* cyclo[C(CHCH3)CHCHCHCHCH]* → cyclo[C(CHCH2)CHCHCHCHCH]* + H* on Ru(0001): harmonic transition-state theory on RPBE//rev-vdW-DF2 log10 of the forward rate constant in s⁻¹ (200 °C) 5.8, log10 of the forward rate constant in s⁻¹ (300 °C) 7.1, log10 of the forward rate constant in s⁻¹ (400 °C) 8.0, log10 of the backward rate constant in s⁻¹ (300 °C, per site at unit coverages) 5.3